{"formula": "AlEt3 adsorbed on Si(100)-(2×1), with one F on each dimer atom", "case": "molecular adsorbate, areal density 0.85 nm⁻²", "xc": "HSE06-D3//r2SCAN+rVV10", "remark": "not checked against measurements; counts from the monomer, though the vapour can be largely dimers; at best metastable, as a reacted form is lower in r2SCAN+rVV10", "adsorption energy, negative when adsorption is favourable [eV]": -0.68}